First-principles data

formula	space group	system	functional	remark	result
SnSiO4	C2221	-	HSE06@PBE	-	calculated band gap Eg 4.86 eV
TiNiGeSi	Pmn21	(100) surface, 7.7 Å film	LDA	-	workfunction 4.54 eV
Nb5VN6	P-6	-	r2SCAN	-	theoretical density 7.480 g cm⁻³; average distance from each atom to its closest neighbor 2.070 angstrom; unit-cell edge length a 5.179 angstrom; lattice parameter c 5.730 angstrom; average distance from Nb to its 3 nearest neighbors 2.106 angstrom
Ta3CN2(010)	Amm2	4.6 Å film	PBE	-	density of electronic states g(E) within roughly 0.2 eV on either side of the Fermi level 1.063 states/eV per atom
GaAl5As6	Cm	substitutional Pb impurity at the Al site (site 4 of 5), 10% Pb	r2SCAN	-	unit-cell edge length a 15.03 angstrom; lattice parameter b 4.053 angstrom; lattice parameter c 9.669 angstrom; avg. dopant–NN distance (4 neighbors) 2.755 angstrom; relative change in volume per atom 3.303 %
ordered In0.625Al0.375P0.375Sb0.625	Pm	-	r2SCAN	-	average distance from Al to its 4 nearest neighbors 2.592 angstrom
ordered Ga0.5Al0.5P	P-4m2	neutral missing P atom, 32-atom cell, from the pure elements	PBEsol	-	defect formation energy 3.78 eV
wurtzite aluminum arsenide	-	neutral antisite Al on the As sublattice, 36-atom cell	r2SCAN	-	cell spin magnetic moment 1.999 μ_B; largest atomic spin magnetic moment 0.177 μ_B
rhombohedral indium oxide(0001)	-	4.8 Å film	PBEsol	-	surface formation energy 1.25 J/m^2
γ-copper(I) iodide(110)	-	6.3 Å film	PBE+D3(BJ)	-	surface formation energy 0.25 J/m^2
ordered RuGe0.25Si0.75	R3	substitutional Mn impurity at the Ru site (next to 1 Ge, 6 Ru and 6 Si), 6.25% Mn	r2SCAN	doubtful: the moment doesn't fit the electron count, so bands are partly filled on this k-mesh	calculated electronic gap between occupied and empty levels 0.000 eV
AuAg(10-10)	R-3m	4.2 Å film	revPBE	-	workfunction 4.71 eV